Computed values

[transition-state theory on rev-vdW-DF2//r2SCAN+rVV10] amorphous HfO2 surface bearing 6.7 OH groups per nm², reaction OH* + Hhfac → hfac* + H2O (Hhfac = hexafluoroacetylacetone (enol)), surface cell area 1.19 nm², p = 10 Pa (remark: this method missed its lab check on sticking probabilities; one patch of a glass that a learned potential made; other bonds change too; with estimated vibrations): log10 of the back-reaction rate constant in s⁻¹ at 250 °C = 6.3
[rev-vdW-DF2] the reaction CH3C(CH2)NCHC* → CH2C(CH2)NCHC* + H* on Si-terminated NiSi2(111) (remark: this method missed its lab check): activation energy from the adsorbed reactant = 0.67 eV
[LC-ωPBE-D3(BJ)/SMD//B3LYP-D4] aqueous oxidation of the Si-Si bond of Si(OH)3-SiH3 (a cluster model of silicon) by H2O2 with F⁻, 3 further explicit waters, etchant at 1 mol/L, its parts already together, an alternative to the lowest path found, multistep oxidation (remark: this method missed its lab check): ΔG‡ at 25 °C (maximum rise in G from the reactants or any prior minimum) = 104.8 kJ mol⁻¹
[r2SCAN+rVV10] Pca2₁ ZrO2, (111)-oriented film, -3% biaxial strain: V per cation = 32.71 Å³, ⟨δ_polar⟩ of the anions from fluorite sites = 0.310 Å, mean in-plane stress (tensile positive) = -13.3 GPa
[a collision-limit estimate on ωB97M(2)//PBE0-D3(BJ)] the gas-phase reaction InCl2(OH) → InCl2 + OH (remark: not checked against measurements): log10 of the upper-bound first-order rate constant (s⁻¹) in the high-pressure limit at 200 °C = -20.8, log10 of the upper-bound first-order rate constant (s⁻¹) in the high-pressure limit at 300 °C = -14.1, log10 of the upper-bound first-order rate constant (s⁻¹) in the high-pressure limit at 400 °C = -9.4
[r2SCAN+rVV10] (10-14) NiCl2 surface, reaction Ni(SMe2)2* + 2 Cl* → Ni vacancy + NiCl2(SMe2)2(g) at a top Ni atom (originally bonded to 5 Cl), 1.44 nm² surface cell (remark: not checked against measurements; another spin state is close in energy): energy required for desorption of the etch product = 2.87 eV
[ωB97M-V/SMD//B3LYP-D4] the aqueous cleavage of the Si-Br bond of SiH3-Br by water (helped by HF), 3 further explicit waters, etchant at 1 mol/L, associative path (remark: this method missed its lab check): electronic energy change on forming the reactant complex from the isolated reactants = -19.6 kJ mol⁻¹, E_elec rel. to isolated reactants (INT, adduct) = -34.6 kJ mol⁻¹, electronic energy of the second transition state (Si–Br bond breaking with 2 hydrogen transfers) with respect to the isolated reactants = -26.8 kJ mol⁻¹, electronic energy of the post-reaction complex with respect to the separated reactants = -61.1 kJ mol⁻¹
[r2SCAN+rVV10//rev-vdW-DF2] N2 adsorbed on Mo(110) precovered with 5.3 CN per nm², 1.12 nm² cell (remark: the same calculation in rev-vdW-DF2 missed its lab check on clean surfaces): adsorption energy, with more negative values meaning stronger binding = -0.90 eV, weakening of adsorption relative to the clean surface (positive if weaker) = 0.89 eV